DFT results

Crystal; Symmetry; System; Theory; Remark; Result
N2 Ti4 Zn1; R-3m, No. 166; -; r2SCAN; -; "area-weighted mean surface energy from the Wulff construction 1.835 J/m2; ECS flatness 1.02; elongation of the Wulff shape 1; particle sphericity from the Wulff construction 0.88; formation energy at a particle size of 5 nm -1.063 eV atom⁻¹"
V4C; I41/amd; -; r2SCAN; -; magnetic moment per atom 0.00 μ_B/atom
(010) Dy2 Hg1 Ni2 surface; Cmmm, No. 65; -; r2SCAN; -; E_ads(F) from r2SCAN -2.695 eV
Fe5 Ni1; Cmmm, No. 65; -; r2SCAN; -; V/N 11.6 A^3/atom
(001) Al2 Ba3 Si2 surface; Immm, No. 71; -; r2SCAN; on (001), next to Ba and Si, at a higher saddle than the lowest, with the bond at 1.53 Å; transition-state energy ETS for dissociative adsorption of N2 (r²SCAN) 0.598 eV
GdSi2; P6/mmm; (11-20) surface, sites: 1; RPA, on RPBE's structures; -; hydrogen adsorption energy in the random phase approximation -0.01 eV
AgGe3Te4; Pm-3m; neutral Ge vacancy, Ge-rich; r²SCAN+rVV10; -; ΔEf 0.20 eV
Fe5 Ga1; Cmmm, No. 65; double counting: fixed, kelvin: 600; r²SCAN+DMFT at 600 K with a fixed double counting, paramagnetic; -; "theoretical paramagnetic-phase band gap from dynamical mean-field theory 0.0 eV; max. long-lived local moment mz (DMFT, PM phase) 2.17 μ_B; max. local √⟨m_z²⟩ (DMFT) 2.53 μ_B"